Computed values

Formula; Symmetry; Method; Result
Pt2RhSc4Zn; R-3m, no. 166; r²SCAN; "closest Sc–Rh contact distance 2.79 Å; closest Sc–Pt contact distance 2.81 Å; closest Sc–Zn contact distance 2.85 Å"
CuGd3S7Sn; P63, no. 173; r²SCAN; "closest Cu–S contact distance 2.22 Å; closest Sn–S contact distance 2.38 Å; closest Gd–S contact distance 2.75 Å"
AmCa2NbO6; Pc, no. 7; r²SCAN; "closest Nb–O contact distance 1.97 Å; closest Am–O contact distance 2.26 Å; closest Ca–O contact distance 2.27 Å"
NbOs2Ta3; Cmmm, no. 65; r²SCAN; "closest Ta–Os contact distance 2.75 Å; closest Ta–Nb contact distance 2.77 Å"
KPrP4O12; C2/c; r²SCAN; "closest P–O contact distance 1.48 Å; closest Pr–O contact distance 2.46 Å; closest K–O contact distance 2.76 Å"
La8Ge3AsTe4; R-3m; r²SCAN+rVV10; "closest La–Ge contact distance 3.07 Å; closest La–As contact distance 3.09 Å; closest La–Te contact distance 3.29 Å"
Sc4Ti2Ga3N3; C2/c; r²SCAN; "closest Ti–N contact distance 2.08 Å; closest Sc–N contact distance 2.22 Å; nearest-neighbour spacing d(Ga–Ga) 2.69 Å"
NpO8P2Rb; C2/m, no. 12; r²SCAN+U; "closest P–O contact distance 1.48 Å; closest Np–O contact distance 2.08 Å; closest Rb–O contact distance 3.00 Å"
BaPb2MnBr8; P2/m; r²SCAN+U+rVV10; "closest Mn–Br contact distance 2.69 Å; closest Pb–Br contact distance 3.02 Å; closest Ba–Br contact distance 3.16 Å"
As4HfNi4Zr2; Pm, no. 6; r²SCAN; "closest Ni–As contact distance 2.35 Å; closest Zr–As contact distance 2.61 Å; closest Hf–As contact distance 2.73 Å"
Ba2GaSb2; Ibam, no. 72; r²SCAN+rVV10; "closest Ga–Sb contact distance 2.84 Å; closest Ba–Ga contact distance 3.39 Å"
CuPuSSe2Tl; P21/m, no. 11; r²SCAN+rVV10; "closest Cu–Se contact distance 2.45 Å; closest Pu–S contact distance 2.72 Å; closest Tl–S contact distance 3.26 Å"
Li3PuSc2Se6; C2/m, no. 12; r²SCAN; "closest Li–Se contact distance 2.71 Å; closest Sc–Se contact distance 2.72 Å; closest Pu–Se contact distance 2.88 Å"
AgF4Sc; P21/c, no. 14; r²SCAN; "closest Sc–F contact distance 1.97 Å; closest Ag–F contact distance 2.30 Å"
Sb2SrTi; R-3m, no. 166; r²SCAN+rVV10; "closest Ti–Sb contact distance 2.83 Å; closest Sr–Sb contact distance 3.28 Å"
AlBCs2S4; Fddd, no. 70; r²SCAN+rVV10; "closest B–S contact distance 1.97 Å; closest Al–S contact distance 2.22 Å; closest Cs–S contact distance 3.46 Å"
C8H15Cl3N2O4; P21; r²SCAN+rVV10; "closest H–N contact distance 1.03 Å; closest C–H contact distance 1.09 Å; closest C–O contact distance 1.24 Å; nearest-neighbour spacing d(C–C) 1.51 Å; closest C–Cl contact distance 1.78 Å"
Ba2In3PdPt4; P-4m2, no. 115; r²SCAN; "closest Pt–In contact distance 2.66 Å; closest Pd–Pt contact distance 2.76 Å; closest Ba–Pt contact distance 3.47 Å"
L12 Ir3Zr; Pm-3m, no. 221; r²SCAN; closest Zr–Ir contact distance 2.80 Å
ScSe3Tl3; P21/m, no. 11; r²SCAN+rVV10; "closest Sc–Se contact distance 2.70 Å; closest Tl–Se contact distance 2.98 Å"
Mn4O8Rb; C2/m, no. 12; r²SCAN+U; "closest Mn–O contact distance 1.90 Å; closest Rb–O contact distance 2.92 Å"
Ba2Ga3GePt4; P-4m2, no. 115; r²SCAN; "closest Pt–Ga contact distance 2.58 Å; closest Pt–Ge contact distance 2.58 Å; closest Ba–Pt contact distance 3.40 Å"
Nb12PtZn3; Pmmm, no. 47; r²SCAN; "nearest-neighbour spacing d(Nb–Nb) 2.50 Å; closest Nb–Pt contact distance 2.86 Å; closest Nb–Zn contact distance 2.87 Å"
MnNiZr; Amm2, no. 38; r²SCAN; "nearest-neighbour spacing d(Ni–Ni) 2.43 Å; closest Mn–Ni contact distance 2.46 Å; closest Zr–Ni contact distance 2.90 Å; closest Zr–Mn contact distance 2.92 Å"